Al4 Ga3 Zn1 [Imm2, #44] / r2SCAN meta-GGA / interband ε2 (3 eV) 8.4 / interband ε2 (5 eV) 1.7
In1 Sc3 Sn2 [C2/c, #15] / r2SCAN meta-GGA / interband ε2 (3 eV) 14 / interband ε2 (5 eV) 10
Ir1 Rh1 Sr2 Zn6 [R$\bar{3}$m, #166] / r2SCAN meta-GGA / interband ε2 (3 eV) 9.9 / interband ε2 (5 eV) 6.0
Sc6BiP4 [Cmcm] / r2SCAN meta-GGA / interband ε2 (3 eV) 12 / interband ε2 (5 eV) 8.9
Sc4RhPd2 [Cmmm] / r2SCAN meta-GGA / interband ε2 (0.5 eV) 36 / interband ε2 (0.75 eV) 41 / interband ε2 (1 eV) 41 / interband ε2 (1.25 eV) 24 / interband ε2 (1.5 eV) 20 / interband ε2 (2 eV) 12
Ga2 Ru1 Sr1 Zn1 [P4/mmm, #123] / r2SCAN meta-GGA / interband ε2 (0.5 eV) 0.71 / interband ε2 (0.75 eV) 0.72 / interband ε2 (1 eV) 1.2 / interband ε2 (1.25 eV) 2.9 / interband ε2 (1.5 eV) 5.1 / interband ε2 (2 eV) 8.9
Gd [Cmme] / r2SCAN meta-GGA / interband ε2 (0.5 eV) 51 / interband ε2 (0.75 eV) 49 / interband ε2 (1 eV) 37 / interband ε2 (1.25 eV) 28 / interband ε2 (1.5 eV) 20 / interband ε2 (2 eV) 15
Al2 Au4 Ti3 [P$\bar{3}$m1, #164] / r2SCAN meta-GGA / interband ε2 (3 eV) 17 / interband ε2 (5 eV) 9.9